{"compound": "2H-WSe₂", "system": "Cl(Se)-Cl(Se) associate, 2H polytype, at the measured lattice, charge -1, C2v but nearly D3h symmetry", "method": "r²SCAN", "average Cl–W distance over 3 neighbors for the second of the defect's two Cl atoms [Å]": 2.549, "interatomic distance d_Cl–W averaged over 3 W atoms adjacent to one member of the defect's Cl pair [Å]": 2.548, "total magnetic moment (spin contribution) [μB]": 1}